Computed values

With optB88-vdW//rev-vdW-DF2, we obtain for the reaction SiH3CH3* → SiH2CH3* + H* on Si-terminated CoSi2(111) precovered with 6.3 CH2CHCH2 per nm² (1.12 nm² cell) (remark: the same calculation in rev-vdW-DF2 missed its lab check on clean surfaces' barriers; the surface itself rearranges; the layer rearranges into a higher form than its reference, and a lower one may exist; the search may have missed a lower arrangement of the layer; no saddle was found on the path) an energy of the proposed path's top above the separately adsorbed products of 1.56 eV.